Simulation summary

When SnPbSi2Ge4 (space group I-4) is calculated with PBE, the energy of mixing from SnSiGe2 and PbSiGe2 in the I-42d structure is 2.448 meV/atom.